DSH predicts that K2Li2PtO4 (C2/m) has a calculated smallest direct gap of 5.034 eV.
PET-OMAD-S (machine-learned potential) predicts that Ga<sub>4</sub>Al<sub>2</sub>As<sub>3</sub>P<sub>3</sub> (P3m1) has an elastic constant C44 of 32.23 GPa, a Poisson's ratio (Hill average) of 0.267, a Vickers hardness (empirical estimate) of 5.941 GPa, a longitudinal speed of sound in a polycrystal of 5.431 km/s, a transverse speed of sound in a polycrystal of 3.063 km/s and an elastic Debye temperature of 365.0 K.
GGA-PBEsol gives Pd<sub>5</sub>Sn<sub>7</sub> (I4mm) (uniaxial [100] strain of -4.5%) a lowest optical phonon at the zone centre (negative if imaginary) of 53.72 cm⁻¹.
r²SCAN gives Mg<sub>2</sub>CdSe<sub>3</sub> (Cmc2<sub>1</sub>) a mean electronic relative permittivity of 4.797 and a long-wavelength refractive index (mean over directions) of 2.190.
DD-RSH-CAM+SOC gives LaMoN<sub>3</sub> (Pmc2<sub>1</sub>) (uniaxial [010] strain of -1.6%) a calculated band gap of 1.4 eV.
PET-OMat-S (machine-learned potential) predicts that Ta<sub>3</sub>PdZn<sub>2</sub> (P4/mmm) has a bulk modulus of 166 GPa.
GGA-PBEsol gives trigonal Mg2LuAs2 (No. 164) (remark: without LO-TO splitting) a highest zone-center phonon of 285 cm-1.
evGW0@r²SCAN gives BeGaAlTe4 (I-4) (+1.6% biaxial strain in the (001) plane, other dimensions held) a calculated band gap of 2.2 eV.
GGA-PBEsol gives SrBeSbH (P3m1) an electron effective mass of 0.55 m_e.
PET-OMat-S (machine-learned potential) predicts that LaPt<sub>3</sub>Al<sub>2</sub> (P6/mmm) has a volume of 18 Å³/atom.
HSE gives D022 TaAl3 (I4/mmm) (+0.75% shear strain between [100] and [001]) a calculated band gap of 0.0 eV. Experimentally, unstrained TaAl3 (I4/mmm) has a band gap of 0 eV (metallic, no gap).
r²SCAN predicts that Fe<sub>6</sub>MnPdB<sub>4</sub> (Amm2) has a formation energy of -0.2 eV/atom.
SevenNet-l3i5 (machine-learned potential) gives TaInSeCl<sub>4</sub> (C2) a formation energy of -1.1 eV/atom.
LDA predicts that Mg2ScCu (P4mm) (remark: doubtful) has a mean Fermi velocity of 5.260 10⁵ m/s.
SCAN predicts that AgMnO<sub>2</sub> (C2/m) (remark: not the ground state) has a magnetic moment of 1.0 μB/atom.
HSE predicts that MgHfN<sub>2</sub> (R-3m) (lattice parameters set to MgTiN<sub>2</sub> values) has a calculated smallest direct gap of 2.983 eV.
vdW-DF3-opt2 gives LaYInGa (P4mm) a density of states within about 0.2 eV of the Fermi level of 0.620 states/eV per atom and a mean Fermi velocity of 3.618 10⁵ m/s.
GGA-PBEsol predicts that SbTeSe (C2/m) (remark: without LO-TO splitting) has a highest zone-center phonon of 206 cm-1.
BEEF-vdW gives PdNiIn2 (Fm-3m) an elastic constant C44 of 45.00 GPa, a Poisson's ratio (Hill average) of 0.373, a longitudinal speed of sound in a polycrystal of 3.856 km/s, a transverse speed of sound in a polycrystal of 1.737 km/s and an elastic Debye temperature of 225.3 K.
r²SCAN+rVV10 predicts that Sn<sub>5</sub>Pb<sub>4</sub>Si<sub>3</sub> (P3m1) (remark: doubtful: it includes the strain energy of another functional's geometry) has a formation energy of 0.3 eV/atom.
GGA-PBEsol predicts that YHf<sub>2</sub>Al<sub>6</sub> (P6/mmm) has a formation energy of -0.4 eV/atom.
HSE06+D3 predicts that germyl chloride (GeH<sub>3</sub>Cl) (Cmc2<sub>1</sub>) (at 6 GPa) has a calculated band gap of 5.8 eV.
rVV10 gives triclinic CuZnI3Br (No. 1) a bulk modulus of 14 GPa.
GGA-PBEsol gives CsScTe<sub>2</sub> (R-3m) an elastic Debye temperature of 193.0 K.
PET-MAD-S 1.6 (machine-learned potential) gives ZrTiZnGa (I-4m2) a lowest optical phonon at the zone centre (negative if imaginary) of 142.0 cm⁻¹.
DD-RSH-CAM gives KAgMgS<sub>2</sub> (P2/c) a calculated band gap of 4.2 eV.
PBE0 predicts that In4AlGaP2As4 (Cm) (+0.75% biaxial strain in the (001) plane) (remark: doubtful: the k-mesh, or the interpolation on it, may be too coarse) has a calculated smallest direct gap of 1.423 eV.
PET-OMat-S (machine-learned potential) predicts that AuCu7 (Fm-3m) (remark: without LO-TO splitting) has a highest zone-center phonon of 246 cm-1.
rVV10 predicts that Zr<sub>3</sub>S<sub>2</sub>Se<sub>4</sub> (R3) (uniaxial [0001] strain of +1%) has a volume of 25 Å³/atom.
WC gives Mn2InGe (I4mm) (remark: doubtful: the result may owe much to the strain of another method's geometry) a density of states within about 0.2 eV of the Fermi level of 0.722 states/eV per atom, a mean Fermi velocity of 3.718 10⁵ m/s, a spin polarisation near the Fermi level of -19.96 % and a largest spin moment on one atom of 3.262 μB.
GGA-PBEsol predicts that Be<sub>2</sub>SeTe (I-42d) (biaxially strained by +2.25% in the (100) plane) has a calculated smallest direct gap of 2.125 eV.
r²SCAN+D3(BJ)-ATM gives YLuSi<sub>2</sub>O<sub>7</sub> (C2) a volume of 13 Å³/atom.